Q: What does HSE06 on r2SCAN geometries give for an In atom (neighbours O at 2.04, 2.08, 2.17, 2.17 and 2.32 Å; nearest metal In at 3.15 Å; 4.93 Å from the defect) at an O vacancy (charge +1; the missing O was bonded to 1 In, 1 Ga and 2 Zn; nearest metals Zn at 1.9 Å, Ga at 2.0 Å, In at 2.5 Å, Zn at 2.9 Å and Ga at 3.7 Å) in a-InGaZnO4 model prepared by cooling at 3 K/ps (remark: a learned potential made the glass; this form is never the stable one in HSE06)?
A: The s-orbital spin population in the atom's PAW sphere is 0.004 electrons, the p contribution to the atom's net spin in its projector augmented-wave (PAW) sphere is 0.003 electrons and the l = 2 spin population in the atom's PAW augmentation sphere is 0.001 electrons.

Task: estimate the transition-state theory on r2SCAN+rVV10 result for the reaction SiMe2(tBu)(NMe2) → SiMe2(tBu)* + NMe2* (SiMe2(tBu)(NMe2) = (tert-butyl)(dimethylamino)dimethylsilane) on bare (0001) face of ruthenium (1.01 nm² cell, gas at 10 Pa) (remark: this method missed its lab check on sticking probabilities; a lower path may exist; crowded by its periodic images; with estimated vibrations).
Answer: log10 of the prefactor of the reaction from the adsorbed state in s⁻¹ at 250 °C 12.6 and log10(k/s⁻¹) from the adsorbed state at 250 °C 1.1

Task: estimate the r2SCAN+rVV10 result for the reaction O-H* + HfCpCl3 → O-Hf(C5H5)Cl2* + HCl (HfCpCl3 = trichloro(cyclopentadienyl)hafnium) at a full inhibitor layer of (dimethylamino)trimethylsilane (bound by SiMe3(NMe2) + H* → SiC3H9* + C2H7N; 2.8 per nm²), less one molecule per cell, on a-SiO2 (4.1 OH/nm²) (1.45 nm² cell) (remark: one patch of a glass that a learned potential made; the slab has a lower form).
Answer: H–Cl distance of the forming or breaking bond in the activated complex 1.39 Å, Hf–O distance of the forming or breaking bond in the activated complex 2.07 Å, O–H distance of the forming or breaking bond in the activated complex 1.50 Å and Hf–Cl distance of the forming or breaking bond in the activated complex 2.86 Å

Task: estimate the HSE06 ΔSCF on r2SCAN+rVV10 geometries result for a surface Si atom (bonded to O and 2 Si, and to F of the adsorbate; 1.5 Å below the adsorbate-free surface's top heavy atom) beside reacted XeF2 (split into Xe (with no bond to the surface) and 2 × F (on Si)) on Si(100)-(2×1), with one OH and one H on each dimer, and every OH on the same side of the row (coverage 0.85 per nm²) (remark: its lab check passed, but had no case like this; other products may be lower).
Answer: Si 2p3/2 core-electron binding energy (CEBE) from the adsorbate-free substrate's vacuum level on a scale anchored to one measured line 105.74 eV and silicon 2p3/2 core-electron binding energy shift (ΔCEBE) from the same level in the substrate 2.06 eV